Calculated properties

ordered Hf₀.₅Zr₀.₅NiGe₂ (P4mm, #99)
functional: r²SCAN
μ_Hf: 0.04 μ_B
μ_Zr: 0.06 μ_B
μ_Ni: 0.47 μ_B

Hf₂Co₅ZnB₂ (P4/mbm, #127)
functional: r²SCAN
Zn quadrupolar coupling magnitude: 5.23 MHz
highest pure quadrupole resonance frequency of zinc: 1.57 MHz
main component V_zz of the EFG tensor at B: -0.23 ×10²¹ V/m²
η of the EFG at B: 0.63
B quadrupolar coupling magnitude: 0.226 MHz
highest pure quadrupole resonance frequency of boron: 0.120 MHz

CsRb2Cu3As2 (R-3m)
functional: r2SCAN+rVV10
calculated derivative of the smallest direct gap with respect to ln V: 0.18 eV
modulus of hydrostatic compression: 26.8 GPa

Rh₂PdSn (P4/mmm, #123)
functional: r²SCAN
main component V_zz of the EFG tensor at Rh: -3.98 ×10²¹ V/m²
η of the EFG at Rh: 0.44
main component V_zz of the EFG tensor at Pd: -1.68 ×10²¹ V/m²
η of the EFG at Pd: 0.00
Pd quadrupolar coupling magnitude: 26.9 MHz
highest pure quadrupole resonance frequency of palladium: 8.06 MHz